DFT results

Calculations on orthorhombic Mn3V6Ti2Hf (Immm, No. 71) with PET-OMat-S (machine-learned potential) (remark: without LO-TO splitting) yield a maximum zone-center phonon frequency (no LO-TO splitting) of 307 1/cm.

Calculations on orthorhombic ordered CdCl1.5Br0.5 (Pmm2, No. 25) with PET-OMat-S+D3(BJ) (machine-learned potential) yield a formation energy of -1.24 eV/atom.

With r2SCAN meta-GGA, we obtain for rhombohedral ordered Si2.5GeSn0.5C (R3m, No. 160) a cell volume per atom of 17.5 Å³/atom.

With HSE06 hybrid DFT, we obtain for rhombohedral Be4Cd3S6Se (R3m, No. 160) a calculated direct gap E_g,dir of 2.871 eV.

As measured, unstrained GaP (F-43m) has an electronic permittivity of 8.998 (single crystal, 300 K, infrared optical measurement). As measured, unstrained GaP (zincblende, F-43m) has a refractive index of 3.452 (300 K). With r2SCAN meta-GGA, we obtain for wurtzite GaP (P63mc) (+1.5% biaxial strain in the (11-20) plane, other dimensions held) a lowest optical-branch frequency at the BZ center (negative for an imaginary mode) of 84.25 1/cm, an average electronic part of the relative permittivity of 9.344 and an orientationally averaged refractive index in the long-wavelength limit of 3.057.

Calculations on ZrCoZn (Cmcm) (+1.6% uniaxial strain along [001]) with HISS yield a cell volume per atom of 15.1 Å³/atom.

Calculations on orthorhombic NiIrW2 (Pmm2, No. 25) (-1.5% uniaxial strain parallel to [100]) with HSE06 hybrid DFT (remark: without LO-TO splitting) yield a maximum zone-center phonon frequency (no LO-TO splitting) of 229 1/cm.

With MACE-MPA-0 (machine-learned potential), we obtain for MgYZn4 (Immm) a lowest optical-branch frequency at the BZ center (negative for an imaginary mode) of -52.21 1/cm.